{"compound": "Lu2CrO6", "space_group": "I-42m, #121", "system": "keeping the Lu2MoO6 lattice", "method": "HSE06", "computed electronic band gap [eV]": 3.69}
{"compound": "LuTi2Al2Ga2", "space_group": "Imm2, #44", "method": "r2SCAN", "theoretical density [g/cm³]": 6.314, "mean distance to the closest neighbouring atom [Å]": 2.685, "lattice parameter a [Å]": 5.400, "lattice parameter b [Å]": 6.734, "lattice parameter c [Å]": 6.713, "average distance between Ga and its 9 nearest neighbours [Å]": 2.784}
{"compound": "Nb3MoSi2Ge2", "space_group": "Pmm2, #25", "method": "HSE06", "ΔHf [eV atom⁻¹]": -0.29}
{"compound": "Ba2Ag", "space_group": "I4/mmm, #139", "method": "rev-vdW-DF2", "frequency of the lowest Γ-point optical mode (negative values denote imaginary frequencies) [cm⁻¹]": 52.54}